Calculations on Fe4SeTe3 (space group Fmm2) with DFT (LDA) yield a density of states within about 0.4 eV of the Fermi level of 0.889 states/eV per atom, a spin polarisation near the Fermi level of -6.08 % and a largest spin moment on one atom of 1.774 μB.

With DFT (LDA), we obtain for the Ni_{Pt} defect in Al3Pt2 (space group P-3m1) (1 out of 12) a density of states within about 0.4 eV of the Fermi level of 0.197 states/eV per atom.

With DFT (LDA), we obtain for the H_{i} (q = 0) defect in WGeSi (space group I4mm) (27-atom simulation cell) a density of states within about 0.4 eV of the Fermi level of 0.192 states/eV per atom.

Calculations on ZnPt3S4O2 (space group Amm2) with DFT (PBE) yield a density of states within about 0.4 eV of the Fermi level of 0.167 states/eV per atom and an energy of mixing from Pt3ZnO6 and Pt3ZnS6 in the Cmmm structure of 61.48 meV/atom.

Calculations on the Ir_{Co} defect in CoP3 (space group Im-3) (1 out of 8) with DFT (PBE) (remark: doubtful) yield a density of states within about 0.4 eV of the Fermi level of 0.057 states/eV per atom.

With DFT (PBE), we obtain for NbTaBiGe2Sb (space group Imm2) a density of states within about 0.4 eV of the Fermi level of 0.304 states/eV per atom.

Calculations on the V_{Ti} (q = 0) defect in CsCl-type RuTi (32-atom simulation cell) with DFT (LDA) yield a density of states within about 0.4 eV of the Fermi level of 0.389 states/eV per atom.

With LAK, we obtain for Cu2TlSe2 (space group I4/mmm) a density of states within about 0.4 eV of the Fermi level of 0.489 states/eV per atom.

With DFT (PBE), we obtain for MnFePtNi (space group Pmm2) a density of states within about 0.4 eV of the Fermi level of 0.956 states/eV per atom and a largest spin moment on one atom of 3.458 μB.

With TPSS, we obtain for the V_{Sn} (q = 0) defect in GeSiCSn (space group R3m) (28-atom simulation cell) a density of states within about 0.4 eV of the Fermi level of 0.246 states/eV per atom.

Calculations on the B_{i} (q = 0) defect in cubic Laves phase Ir2Ca (24-atom simulation cell) with RPBE yield a density of states within about 0.4 eV of the Fermi level of 0.731 states/eV per atom.

With DFT (r2SCAN), we obtain for the In_{Sn} defect (next to 6 Ag and 3 Sc) in SnAgSc (space group P31m) (1 out of 9) a density of states within about 0.4 eV of the Fermi level of 0.292 states/eV per atom.

Calculations on a neutral Zr-on-W antisite in ZrW2 (space group Fd-3m) (24-atom cell) with TPSS yield a density of states within about 0.4 eV of the Fermi level of 0.571 states/eV per atom.

Calculations on WNbS4 (space group P-6m2) with rVV10 (remark: doubtful) yield a density of states within about 0.4 eV of the Fermi level of 0.375 states/eV per atom.

Calculations on WV3 (space group Fm-3m) with DFT (PBEsol) yield a density of states within about 0.4 eV of the Fermi level of 1.250 states/eV per atom, a Drude plasma energy (mean over directions) of 8.000 eV, a resistivity times mean free path, ρλ (mean over directions) of 4.141 10⁻¹⁶ Ω m² and an energy of mixing from V and W in the Im-3m structure of -44.68 meV/atom.

With DFT (LDA), we obtain for W2NbTaAs8 (space group Cm) a density of states within about 0.4 eV of the Fermi level of 0.346 states/eV per atom.